1. B1 MgO, V<sub>Mg</sub> center, charge 0, spin 1, about D4h symmetry, nucleus: Mg with 6 O at 2.04 to 2.14 Å, 2.14 Å from the atom with the most spin, mean of 8 alike: DD-PBE0 on HSE06 geometries (remark: HSE06, which gave the structure, may spread the hole too far) quadrupole coupling eQVzz/h of ²⁵Mg 3.99 MHz, net spin on the atom (in its Voronoi cell) -0.005 electrons